Computed values

We ran optPBE-vdW on a TiCuSn4(101) slab (space group No. 124) (film thickness 8.4 Å) and found that its DOS near EF (about ±0.2 eV) is 0.774 states/eV per atom.
When a neutral C interstitial in ZrPtIn5 (space group P4/mmm) (28-atom cell) is calculated with PBEsol, the DOS near EF (about ±0.4 eV) is 0.413 states/eV per atom.
We ran HISS on the (101) surface of ScPd5Zn4 (space group P4/mmm) (9.3 Å film) and found that its calculated band gap is 0.00 eV.
When Ga substituting for In (next to 3 As and 1 Sb) in InAl2As2Sb (space group Pm) (1 in 4) is calculated with HSE12, the calculated largest energy gap near the Fermi level is 1.142 eV and the calculated energy gap between occupied and unoccupied states is 1.142 eV.